Calculated properties

| Formula | Theory | Remark | Result |
|---|---|---|---|
| BL LiTa2S4 | r2SCAN+rVV10 | this method failed a lab check: work of separation | work of separation W_sep 0.407 J/m² |
| ZnO(11-20) with a polar orthorhombic ZrO2(210) overlayer | r2SCAN+rVV10 | - | W_sep 1.51 J/m²; shortest interfacial contact distance 1.97 Å; dipole potential step across the interface 0.303 eV |